Calculated properties

We ran HSE06 on the (11-20) surface of hexagonal Au<sub>4</sub>LaBa (No. 191) (t<sub>film</sub> = 4.8 Å) and found that its vacuum work function is 3.84 eV.

We ran r2SCAN+D3(BJ)-ATM on the (11-20) surface of rhombohedral Sn<sub>2</sub>Pd<sub>4</sub>YMg (No. 166) (t<sub>film</sub> = 4.6 Å) and found that its vacuum work function is 3.56 eV.

When a (001)-oriented slab of Rb (t ≈ 11 Å, outermost Rb atoms replaced with Na) is calculated with r²SCAN, the vacuum work function is 2.59 eV.

When the (110) surface of tetragonal Pd<sub>2</sub>ZrMg (No. 123) (t<sub>film</sub> = 6.8 Å) is calculated with mBEEF, the vacuum work function is 4.04 eV.

When the (110) surface of orthorhombic Pt<sub>2</sub>ScSi (No. 63) (t<sub>film</sub> = 3.4 Å) is calculated with LDA, the vacuum work function is 3.09 eV.

We ran HSE06 on the (100) surface of tetragonal Al<sub>4</sub>Ni<sub>2</sub>CoIr (No. 107) (t<sub>film</sub> = 10.0 Å) and found that its vacuum work function is 5.00 eV.

We ran r2SCAN+SOC on the (100) surface of tetragonal GaCu<sub>7</sub>Si<sub>2</sub> (No. 139) (t<sub>film</sub> = 4.0 Å) (remark: doubtful) and found that its vacuum work function is 4.62 eV.

When the (001) surface of TiVGe (Pnma) (12.0 Å film) is calculated with PBEsol, the vacuum work function is 4.33 eV.

When the (110) surface of tetragonal Cu<sub>4</sub>As (No. 87) (t<sub>film</sub> = 4.1 Å) is calculated with r2SCAN+D3(BJ), the vacuum work function is 4.28 eV.

We ran vdW-DF2 on the (010) surface of orthorhombic Mn<sub>2</sub>TaB<sub>4</sub> (No. 71) (t<sub>film</sub> = 6.2 Å) and found that its vacuum work function is 5.19 eV.

We ran r²SCAN on the (101) surface of tetragonal SnGaMg<sub>4</sub> (No. 123) (t<sub>film</sub> = 15.2 Å) and found that its vacuum work function is 3.67 eV.

We ran TASK on a sheet of NbPtS2Se2 (Pm) (2 layers) (remark: doubtful) and found that its vacuum work function is 5.03 eV.